CsScSeTe [#160] by GGA-PBEsol (remark: without LO-TO splitting) => top optical phonon 252 cm-1
TaNbTi2C2 [P3m1] by MACE-MPA-0 (machine-learned potential) => bulk modulus 196 GPa